DFT results

Within PBE+D3, a sheet of As2Se3 (+1.6% biaxial strain in its plane) is found to have an EA of 3.78 eV.
Within DFT (PBEsol), a 2D sheet of CuSbBr₄ is found to have an EA of 4.27 eV.
A sheet of TlGaS2 (-1% biaxial strain in its plane) was studied in DFT (LDA) (remark: doubtful), where its EA equals 5.32 eV.
Within revPBE+D3(BJ), a 2D sheet of Sb₂S₃ (isotropic in-plane strain of +0.8%) is found to have an EA of 4.44 eV.
A 2D sheet of WMoS₃Se was studied in DFT (PBEsol) (remark: doubtful), where its EA equals 4.06 eV.
Within DFT (r2SCAN), a sheet of CrBr3 is found to have an EA of 4.86 eV.
Within DFT (PBE), a 2D sheet of ZrS₂ is found to have an EA of 5.50 eV.
A 2D sheet of In₆Se₅S (uniaxial strain of -2% parallel to the shortest primitive vector) was studied in DFT (PBEsol) (remark: doubtful), where its EA equals 4.33 eV.